At the r2SCAN+rVV10 level, Cd4 S2 Se1 Te1 (space group No. 6) shows a ΔE_f of -0.58 eV per atom.
At the GGA-PBE level, Lu1 O3 Sc1 (space group No. 10) shows a ΔE_f of -3.52 eV per atom.
According to PET-OMAD-S (machine-learned potential), Ga1 In2 P3 (space group No. 156) has a ΔE_f of -0.24 eV per atom.
At the PET-OMat-S (machine-learned potential) level, Al1 Fe3 Si1 (space group No. 221) shows a ΔE_f of 0.47 eV per atom.
According to GGA-PBE, NaCrSe2 (space group R-3m) has a ΔE_f of -0.81 eV per atom.
According to r²SCAN, Al1 Co1 O6 Y2 (space group No. 187) (remark: not the ground state; doubtful: it includes the strain energy of another functional's geometry) has a ΔE_f of -2.96 eV per atom.
According to GGA-PBEsol, C2 Si1 W1 (space group No. 156) has a ΔE_f of 0.24 eV per atom.
According to GGA-PBE, Ti4CP2 (space group P-62m) has a ΔE_f of -1.10 eV per atom.
According to GGA-PBE, In3 Lu1 Mg1 Zn3 (space group No. 115) (remark: doubtful: it includes the strain energy of another functional's geometry) has a ΔE_f of -0.11 eV per atom.
According to optB88-vdW, InPbAsI2 (space group P-6m2) has a ΔE_f of -0.45 eV per atom.
According to GGA-PBE, Ca2Cr6P5 (space group I4/mmm) has a ΔE_f of -0.53 eV per atom.
At the SevenNet-0 (machine-learned potential) level, Al7 Pt3 (space group No. 229) shows a ΔE_f of -0.81 eV per atom.
At the GGA-PBEsol level, Ge1 Pb1 S1 Se1 (space group No. 160) shows a ΔE_f of -0.38 eV per atom.
At the WC level, BeCd2HgSe4 (space group Pmm2) shows a ΔE_f of -0.50 eV per atom.
According to GGA-PBEsol, C1 Na4 S1 Sr1 (space group No. 187) has a ΔE_f of 0.10 eV per atom.
According to LDA, Ca1 O3 Sn2 (space group No. 129) (remark: doubtful: it includes the strain energy of another functional's geometry) has a ΔE_f of -1.95 eV per atom.